First-principles data

2H-WS$_2$ (#194), tin at the tungsten position
functional: r2SCAN+rVV10
remark: this charge state isn't settled
nearest-neighbour distance d$_{NN}$ of Sn (neighbour: S), charge 0: 2.50 Å
displacement of Sn from the lattice site in charge state 0: 0.07 Å